Computed values

[DFT (r2SCAN)] rhombohedral Cs₄BeP₂ (R3̄m, No. 166), neutral cesium monovacancy (11-fold site), calculated in a cell of 28 atoms: average outward breathing displacement of the defect's nearest neighbours = -0.074 angstrom, largest displacement of a host atom = 0.317 angstrom
[r2SCANh] MgAs4 (P21/c): strong-absorption onset (α = 10 μm⁻¹) = 2.147 eV, reflectivity at 589 nm = 35.61 %, refractive index at a wavelength of 589 nm = 3.908, optical extinction coefficient at a wavelength of 589 nm = 0.436, refractive index at a wavelength of 193 nm = 1.661, optical extinction coefficient at a wavelength of 193 nm = 2.618